HSE06 ΔSCF on r2SCAN+rVV10 geometries run on SiO2(101) (α-cristobalite, single SiOH: 4.9 nm⁻²), C atom (in C5H14OSbSiTe; bonded to 2 H, O and C) of the adsorbed product of the step O-Sb(OEt)2* + Te(SiMe3)2 → O-Sb(OEt)(Te(SiMe3))* + SiMe3(OEt) (earlier: Sb(OEt)3 binds at O-H and loses OEt as EtOH), at a coverage of 0.61/nm² (remark: not checked against measurements; the product may have lower forms; less sure, as electrons probably drifted into a level that the hole pulls down) finished: core-level C 1s binding-energy shift (relative to C bonded to 2 H, O and C in gaseous Sb(OEt)3) = 0.13 eV